Calculated properties

Sr2LuTaS6 (P21/c), (011) face | r²SCAN | ionization potential 5.88 eV
Ni2Be6Si (I41/amd) | r²SCAN | net magnetic moment 0.00 μB per atom
Ba3Si4H2 (C2/c) | r²SCAN | net magnetic moment 0.00 μB per atom
Nb2BN (Cmcm) | r²SCAN | volume 11.0 Å³ per atom
BiCuSe2 (Fd-3m) | r2SCAN+rVV10 | theoretical least direct gap 0.46 eV
In2SbP (I-42d) | r2SCAN+rVV10 | lattice thermal conductivity in its best direction at 300 K by the Boltzmann equation in r2SCAN 13.57 W/(m K)
MgAlSiP3 (Cc), temperature: 300 | r²SCAN | lattice thermal conductivity in its best direction at 300 K by the Boltzmann equation in r2SCAN 30.82 W/(m K) | mean lattice thermal conductivity with one isotope of each element at 300 K by the Boltzmann equation in r2SCAN 29.50 W/(m K) | share of the heat-carrying phonons' scattering that is by four-phonon collisions at 300 K by the Boltzmann equation in r2SCAN 6.5 % | free path beyond which half of the heat is carried at 300 K by the Boltzmann equation in r2SCAN 211.8 nm | lattice thermal conductivity along a at 300 K by the Boltzmann equation in r2SCAN 30.76 W/(m K) | lattice thermal conductivity along b at 300 K by the Boltzmann equation in r2SCAN 28.01 W/(m K)
BiInS2 (P63/mmc), start: HSE06 | G₀W₀@HSE06 with spin-orbit coupling | margin of the class by G0W0 0.10 eV | inversion energy by G0W0 (negative if inverted) -0.16 eV
U2Re2C3 (C2/m), wavelength: 633, thickness: 10 | r2SCAN, from the optical spectrum | plasma energy of the free electrons 1.81 eV
TiBeGe (P63/mmc) | PBEsol | density 5.51 g/cm³ | energy above competing phases 32 meV/atom | states at Fermi level 0.25 per eV per atom
HgAs2 (P43212) | r²SCAN | lattice thermal conductivity along a at 300 K by the Boltzmann equation in r2SCAN 1.24 W/(m K) | lattice thermal conductivity along b at 300 K by the Boltzmann equation in r2SCAN 1.24 W/(m K) | lattice thermal conductivity along c at 300 K by the Boltzmann equation in r2SCAN 1.39 W/(m K) | free path beyond which half of the heat is carried at 300 K by the Boltzmann equation in r2SCAN 33.6 nm | mean lattice thermal conductivity with one isotope of each element at 300 K by the Boltzmann equation in r2SCAN 1.29 W/(m K) | share of the heat-carrying phonons' scattering that is by four-phonon collisions at 300 K by the Boltzmann equation in r2SCAN 14.7 %
Y3ScSi4O14 (P2), (31-1) surface | r²SCAN | surface energy 1.34 J/m²
Cd2Al2Te5 (P-3m1) | r2SCAN+D4 | net magnetic moment 0.00 μB per atom
Zr4N3Cl2 (P-3m1) | r2SCAN+D4 | shear modulus 33 GPa | Young's modulus 87 GPa
BiW3Se6 (P-6m2) | r²SCAN | volume 23.8 Å³ per atom
Pd7Au2O10 (P-1) | r²SCAN | formation energy -0.45 eV per atom